{"formula": "α-cristobalite SiO2(101) with a single-silanol density of 4.9 nm⁻²", "case": "band of the antisymmetric deformation of CH3 bonded to C (mixed with the scissor of CH2 bonded to C and N; 13 modes per cell) at the reacting site after the step O-H* + Hf(NEt2)4 → O-Hf(NEt2)3* + HNEt2, A_cell = 1.6 nm²", "xc": "r2SCAN+rVV10", "remark": "not checked against measurements; the product may have lower forms", "out-of-plane IR intensity per cell [km/mol]": 12}